First-principles data

Pt$_{3}$S$_{2}$Se$_{6}$Sn, sheet by TPSS (remark: doubtful) => EA 4.7 eV